Simulation summary

Crystal  Space group  Case  Method  Electron work function [eV]
Hf20Zn19N40(010) surface  Cm  -  r2SCAN  4.58
LiPt2Be  Fm-3m  (110) surface  r2SCAN  4.18
MnSi2(211) surface  I4/mmm  -  PBEsol  4.79
AgCuNb(001) surface  P4/nmm  -  r2SCAN  4.03
SnTi2N(10-10) surface  P63/mmc  -  r2SCAN  3.61
La3Si2O(111) surface  C2/c  -  r2SCAN  2.41
VAs2  I4/mcm  (211) surface  r2SCAN  4.58
BaGe3  P63/mmc  (11-22) surface  r2SCAN+rVV10  3.57
La4Pt9Ga24  C2/m  (20-1) surface  r2SCAN  3.65
Re2Ta3C(310) surface  P4132  -  r2SCAN  4.41
Mg16Al13  I-43m  (110) surface  r2SCAN  3.79
Pd7B4(11-1) surface  C2/c  -  r2SCAN  4.45